α-Al2O3 (space group R-3c) | PBE | lowest zone-centre optic mode frequency (negative when imaginary) 283.5 cm⁻¹ | direction-averaged optical dielectric constant 3.286; vs expt.: electronic permittivity 3.1 (single crystal, 300 K)
Tl3NbSe4 (space group I-43m) | PBE | lowest zone-centre optic mode frequency (negative when imaginary) 26.88 cm⁻¹ | direction-averaged optical dielectric constant 7.726 | mean long-wavelength refractive index 2.780 | birefringence (ne − no) 0.000
SnAl (space group P-6m2), uniaxial strain ∥ [0001]: -3% | PET-OMAD-S (machine-learned potential) | lowest zone-centre optic mode frequency (negative when imaginary) 106.2 cm⁻¹
Nb2PbBaO6 (space group Fm-3m) | MACE-MPA-0 (machine-learned potential) | lowest zone-centre optic mode frequency (negative when imaginary) 21.27 cm⁻¹
Ga4P3Sb (space group R3m) | PBEsol | lowest zone-centre optic mode frequency (negative when imaginary) 43.25 cm⁻¹
KSr2AsI2 (space group P-6m2) | PBEsol | lowest zone-centre optic mode frequency (negative when imaginary) 44.39 cm⁻¹
MgHf2O5 (space group Cmcm) | SevenNet-0 (machine-learned potential) | lowest zone-centre optic mode frequency (negative when imaginary) 62.32 cm⁻¹
Cs3NaH4 (space group Pmmm) | LDA | lowest zone-centre optic mode frequency (negative when imaginary) -360.3 cm⁻¹
PbLiN (space group P4_2/mmc) | r²SCAN | lowest zone-centre optic mode frequency (negative when imaginary) -155.1 cm⁻¹
HfZr2CN2 (space group I4/mmm) | PET-OMat-S (machine-learned potential) | lowest zone-centre optic mode frequency (negative when imaginary) 151.8 cm⁻¹
CuLiBr2 (space group P4/mmm) | SevenNet-l3i5 (machine-learned potential) | lowest zone-centre optic mode frequency (negative when imaginary) -47.85 cm⁻¹
D022 Al3Nb, +3.6% [001] uniaxial strain, lateral dimensions fixed | SevenNet-0 (machine-learned potential) | lowest zone-centre optic mode frequency (negative when imaginary) 111.5 cm⁻¹
MoTa5N6 (space group P-31m) | SevenNet-l3i5 (machine-learned potential) | lowest zone-centre optic mode frequency (negative when imaginary) -93.77 cm⁻¹
Cd4STe3 (space group Pmm2) | PBEsol | lowest zone-centre optic mode frequency (negative when imaginary) 33.17 cm⁻¹
CuPt-ordered In2PAs (space group R3m) | GFN1-xTB (tight binding) | lowest zone-centre optic mode frequency (negative when imaginary) 28.88 cm⁻¹
BiMg3PAs2 (space group P-6m2), 0.5 GPa | r²SCAN | lowest zone-centre optic mode frequency (negative when imaginary) 19.27 cm⁻¹
SnPBr (space group P3m1), at the lattice parameters of SnAsBr | r2SCAN+rVV10 | lowest zone-centre optic mode frequency (negative when imaginary) -26.22 cm⁻¹
Ga7BN8 (space group Pm) | r²SCAN | lowest zone-centre optic mode frequency (negative when imaginary) 146.7 cm⁻¹
LiH2OCl (space group Cmcm), +0.75% equibiaxial strain in (100) | PET-OMat-S (machine-learned potential) | lowest zone-centre optic mode frequency (negative when imaginary) 56.43 cm⁻¹
MAX-phase Nb2CGe | r²SCAN | lowest zone-centre optic mode frequency (negative when imaginary) 104.4 cm⁻¹
PdLi2O2 (space group Immm), at the lattice parameters of Li2CuO2 | PET-OMat-S (machine-learned potential) | lowest zone-centre optic mode frequency (negative when imaginary) 228.5 cm⁻¹
hexagonal La2O3, +1.5% equibiaxial strain in (0001) | PBEsol | lowest zone-centre optic mode frequency (negative when imaginary) 104.0 cm⁻¹ | direction-averaged optical dielectric constant 4.896 | mean long-wavelength refractive index 2.213 | birefringence (ne − no) -0.001; vs expt.: unstrained La2O3 (P-3m1): electronic permittivity 4 (refractive index squared), refractive index 2.03 (at 589 nm)
Sn2NiCu5 (space group Pm) | PET-OMat-S (machine-learned potential) | lowest zone-centre optic mode frequency (negative when imaginary) 95.44 cm⁻¹
W2Ni (space group Fm-3m) | SevenNet-0 (machine-learned potential) | lowest zone-centre optic mode frequency (negative when imaginary) 81.63 cm⁻¹